Simulation summary

## (010)-oriented NbSe5 surface (space group Cmcm, No. 63)
r2SCAN+D4 results
specific surface energy: 0.12 J m-2

## SnSi7 (space group P-43m), (311) surface
DFT-r2SCAN results
remark: may be polar
specific surface energy: 1.25 J m-2